(2×2) oxygen-covered Ru(0001) surface (¼ ML in threefold hcp sites), MoCl5 adsorbed on a full inhibitor layer of aniline (bound by aniline → C6H6N* + ½ H2; 4.0 per nm²), cell footprint 1.76 nm² | optB88-vdW//r²SCAN+rVV10 (remark: not checked against measurements; the adsorbed precursor is ionized, so this holds only at about one per cell) | adsorption energy of the intact molecule, negative when bound: -1.56 eV
clean TiN (100) facet, tricarbonyl(cycloheptatriene)molybdenum adsorbed on a full inhibitor layer of acetylacetone (enol) (bound by Hacac → C5H7O2* + ½ H2; 3.4 per nm²), less one molecule per cell,, cell footprint 1.78 nm² | optB88-vdW//r²SCAN+rVV10 (remark: not checked against measurements) | adsorption energy of the intact molecule, negative when bound: -0.68 eV
bare W(110) surface, MoF6 adsorbed on a full inhibitor layer of butanal (bound by butanal → C4H7O* + ½ H2; 4.0 per nm²), less one molecule per cell,, cell footprint 1.48 nm² | optB88-vdW//r²SCAN+rVV10 (remark: not checked against measurements) | adsorption energy of the intact molecule, negative when bound: -2.89 eV
amorphous SiO2 with 4.1 F per nm², MoOCl4 adsorbed, 1.45 nm² cell | HSE06-D3(BJ)//r²SCAN+rVV10 (remark: not checked against measurements; one patch of a glass that a learned potential made; the slab has a lower form) | adsorption energy of the intact molecule, negative when bound: -0.88 eV
a-HfO2 with a surface OH coverage of 6.7 per nm², trichloro(cyclopentadienyl)hafnium adsorbed on a full inhibitor layer of acetic acid (bound by AcOH + OH* → C2H3O2* + H2O; 6.7 per nm²), less one molecule per cell,, cell footprint 1.19 nm² | ωB97M-V//r²SCAN+rVV10 (remark: not checked against measurements; includes a rearrangement of the surface; one patch of a glass that a learned potential made) | adsorption energy of the intact molecule, negative when bound: -1.30 eV
bare Cu(100) surface, RuO4 adsorbed, cell footprint 1.01 nm² | optB88-vdW//r²SCAN+rVV10 (remark: not checked against measurements) | adsorption energy of the intact molecule, negative when bound: -2.76 eV